Computed values

SiSn2GeO8 (space group Cmm2); DFT-PBE; harmonic average of the effective mass of holes over crystal directions: 1.562 m0